GaZn3Mg4Sr2 [P-4m2] was studied in DFT (r2SCAN), where its imaginary part of the interband dielectric function at 0.5 eV equals 84, its imaginary part of the interband dielectric function at 0.75 eV equals 47, its imaginary part of the interband dielectric function at 1 eV equals 39, its imaginary part of the interband dielectric function at 1.25 eV equals 25, its imaginary part of the interband dielectric function at 1.5 eV equals 17 and its imaginary part of the interband dielectric function at 2 eV equals 9.2.
Al3Au8Ca3 [C2/m] was studied in DFT (r2SCAN), where its V/N equals 20.1 Å³/atom.
Within DFT (r2SCAN), SnGe4Se5 [C2/m] is found to have a stiffness matrix element C46 of -17.6 GPa.
Within r²SCAN+rVV10, La4GeBiTe2 [P2/m] is found to have an EFG V_zz (Ge) of 1.12 ×10²¹ V/m², a η of the EFG at Ge of 0.33, a Ge quadrupolar coupling magnitude of 5.33 MHz, a highest Ge NQR frequency of 0.880 MHz, an EFG V_zz (Bi) of 5.06 ×10²¹ V/m² and a η of the EFG at Bi of 0.63.
RuCaF5 [C2/c] was studied in hybrid DFT (HSE06), where its computed energy band gap equals 2.67 eV.
Within DFT (r2SCAN), In3Cu2NiZrSc2 [Amm2] is found to have a 400–700 nm absorption cross section per volume of a sphere in water in the small-particle limit of 15 μm²/μm³ and a 700–1350 nm absorption cross section per volume of a sphere in water in the small-particle limit of 4.1 μm²/μm³.
Pd3Mg2La3 [P63/mcm] was studied in DFT (r2SCAN), where its shortest La–Pd bond length equals 2.85 Å and its first-neighbor distance r(Mg–Mg) equals 3.00 Å.
TaScLa2O7 [Imma] was studied in DFT (r2SCAN), where its G equals 89.8 GPa, its elastic modulus (E) equals 229 GPa, its transverse contraction ratio equals 0.28, its crystal density equals 6.73 g/cm³, its bulk modulus (K) equals 170 GPa and its universal anisotropy factor A_U equals 0.04.
Ir4Ni [R-3m] was studied in DFT (r2SCAN), where its average QTAIM atomic volume of Ni equals 10.3 Å3 and its average QTAIM atomic volume of Ir equals 14.4 Å3.
Within r²SCAN+rVV10 shifted to the HSE06 gap, InCs5Br6 [C2/m] is found to have a zero-frequency electronic refractive index of 1.72, an electronic dielectric constant of 2.97, a refractive index at 589 nm of 1.77, a zero-frequency electronic birefringence Δn(0) of 0.001, a birefringence Δn at 589 nm of 0.001 and an Abbe's number of 23.
ZrCdK2Se4 [P2/m] was studied in r²SCAN+rVV10, where its energy above the convex hull equals 18 meV/atom, its cohesive energy (E_coh) equals 3.85 eV/atom and its crystal density equals 4.64 g/cm³.
Within r²SCAN+rVV10 shifted to the HSE06 gap, C8H10N2O2 [P21] is found to have a direct absorption onset at α = 1 μm⁻¹ of 4.95 eV, a computed energy difference ΔE (absorption onset minus band gap) of 0.00 eV, a direct absorption onset at α = 10 μm⁻¹ of 5.06 eV, a 589 nm absorption coefficient due to k-conserving transitions of 0.00 per μm and an ideal PCE at 0.5 μm absorber thickness (direct transitions only) of 0.0 %.